DFT results

cubic LiAg2Al (space group No. 225), V_Ag (q = 0) defect, 32-atom cell, from the pure elements
functional: r²SCAN
formation enthalpy: 0.88 eV

zinc-blende ZnS (space group No. 216), V_S (q = 0) defect, 32-atom cell, Zn-rich
functional: PBE
formation enthalpy: 1.99 eV

trigonal HfZrCrN3 (space group No. 156), V_Cr (q = 0) defect, 24-atom cell, from the pure elements
functional: rSCAN
remark: doubtful: it includes the strain energy of another functional's geometry
formation enthalpy: 0.66 eV

Ag4Bi4Se7S (space group R3m), neutral Ag interstitial, 32-atom cell, from the pure elements
functional: PBEsol+D3
remark: doubtful: it includes the strain energy of another functional's geometry
formation enthalpy: 1.23 eV

rock-salt HfN (space group Fm-3m), neutral Hf vacancy, 32-atom cell, N-rich
functional: PET-OMAD-S (machine-learned potential)
formation enthalpy: -1.63 eV

TiHf3NbC5 (space group Cm), neutral Ti-on-Hf antisite (site 1 of 3), 30-atom cell, from the pure elements
functional: SCAN
remark: doubtful: it includes the strain energy of another functional's geometry
formation enthalpy: 0.27 eV

cubic Be4CuZn (space group No. 216), Cu_Zn (q = 0) defect, 48-atom cell, from the pure elements
functional: PBEsol
remark: doubtful: it includes the strain energy of another functional's geometry
formation enthalpy: -0.44 eV

tetragonal Ba2BiTaO6 (space group No. 87), V_O (q = 0) defect (5-fold site), 30-atom cell, from the pure elements
functional: BLYP
remark: doubtful: it includes the strain energy of another functional's geometry
formation enthalpy: 4.83 eV

monoclinic ordered W0.5Mo0.5S1.75Se0.25 (space group No. 6), W_Mo (q = 0) defect (next to 6 S), 24-atom cell, from the pure elements
functional: PBE
remark: doubtful: it includes the strain energy of another functional's geometry
formation enthalpy: 0.15 eV

TaRuN (space group P4/nmm), neutral Ta vacancy, 24-atom cell, from the pure elements
functional: PET-OMAD-S (machine-learned potential)
formation enthalpy: 1.87 eV

β-Ag2Te (space group P21/c), neutral Cu interstitial, 24-atom cell, Te-rich
functional: r²SCAN
formation enthalpy: 1.02 eV

Si9Ge3N16 (space group P1), neutral N vacancy (site 7 of 16), 28-atom cell, from the pure elements
functional: PBEsol
remark: doubtful: it includes the strain energy of another functional's geometry
formation enthalpy: 4.35 eV

trigonal TiMoN2 (space group No. 164), Ti_Mo (q = 0) defect, 36-atom cell, from the pure elements
functional: PBEsol
formation enthalpy: -1.71 eV

tetragonal Pt5Au3 (space group No. 139), V_Au (q = 0) defect (next to 4 Au and 8 Pt), 32-atom cell, Au-rich
functional: PBE
formation enthalpy: 0.58 eV

trigonal V3Co2NiSi3 (space group No. 156), v_Si (q = 0) defect (next to 4 Co), 36-atom cell, from the pure elements
functional: PET-OMat-S (machine-learned potential)
formation enthalpy: 3.18 eV

trigonal La5YO9 (space group No. 156), V_La (q = 0) defect (site 2 of 5), 45-atom cell, from the pure elements
functional: SevenNet-0+D3(BJ) (machine-learned potential)
formation enthalpy: 11.58 eV

orthorhombic ZrNb2TaSi8 (space group No. 21), V_Nb (q = 0) defect, 36-atom cell, from the pure elements
functional: r2SCAN+rVV10
remark: doubtful: it includes the strain energy of another functional's geometry
formation enthalpy: 4.15 eV

TaSiC2 (space group P63mc), neutral C vacancy (next to 1 Si and 3 Ta), 32-atom cell, from the pure elements
functional: PET-MAD-S 1.6 (machine-learned potential)
formation enthalpy: 1.44 eV

rhombohedral ZnInAlO4 (space group No. 160), V_Zn (q = 0) defect, 49-atom cell, from the pure elements
functional: PBE
formation enthalpy: 5.85 eV

trigonal ordered ZnS0.5Se0.5 (space group No. 156), V_Zn (q = 0) defect (next to 3 S and 1 Se), 36-atom cell, from the pure elements
functional: PBE+D3(BJ)
remark: doubtful: it includes the strain energy of another functional's geometry
formation enthalpy: 3.40 eV

cubic ZrNb2 (space group No. 227), Zr_Nb (q = 0) defect, 24-atom cell, Zr-rich
functional: MACE-MPA-0 (machine-learned potential)
formation enthalpy: 0.45 eV

B20 cobalt monosilicide (space group No. 198), B_i (q = 0) defect, 32-atom cell, Co-rich
functional: PET-OMat-S+D3(BJ) (machine-learned potential)
formation enthalpy: 3.06 eV

GaSiGe2 (space group P1), neutral Ge interstitial, 32-atom cell, from the pure elements
functional: LDA
remark: doubtful
formation enthalpy: 0.85 eV

tetragonal TaSTe (space group No. 119), V_Ta (q = 0) defect, 24-atom cell, from the pure elements
functional: SevenNet-0 (machine-learned potential)
formation enthalpy: 2.00 eV

monoclinic PbCd2SeTe2 (space group No. 8), V_Te (q = 0) defect (site 4 of 4), 36-atom cell, from the pure elements
functional: rVV10
remark: doubtful: it includes the strain energy of another functional's geometry
formation enthalpy: 1.50 eV

trigonal ordered ZrS1.5Se0.5 (space group No. 156), V_S (q = 0) defect (site 1 of 3), 24-atom cell, from the pure elements
functional: LDA
remark: doubtful: it includes the strain energy of another functional's geometry
formation enthalpy: 2.28 eV

trigonal TaMoS3Se (space group No. 156), V_S (q = 0) defect (site 2 of 3), 24-atom cell, from the pure elements
functional: r2SCAN+rVV10
remark: doubtful: it includes the strain energy of another functional's geometry
formation enthalpy: 3.46 eV

cubic titanium orthosilicate (space group No. 216), V_Ti (q = 0) defect, 24-atom cell, from the pure elements
functional: MACE-MPA-0 (machine-learned potential)
formation enthalpy: 17.00 eV

dhcp aluminum, V_Al (q = 0) defect (site 2 of 2), 36-atom cell, from the pure elements
functional: MEAM (force field)
formation enthalpy: 0.68 eV

Rb2Sn2O3 (space group R-3m), neutral Sn vacancy, 28-atom cell, from the pure elements
functional: MACE-MPA-0 (machine-learned potential)
formation enthalpy: 2.30 eV

orthorhombic ordered Hf0.25Zr0.25Ti0.5N (space group No. 47), Hf_Zr (q = 0) defect, 32-atom cell, from the pure elements
functional: r²SCAN
formation enthalpy: -0.06 eV

YCu2 (space group Imma), neutral Cu vacancy, 24-atom cell, Y-rich
functional: r²SCAN
remark: doubtful: it includes the strain energy of another functional's geometry
formation enthalpy: 0.57 eV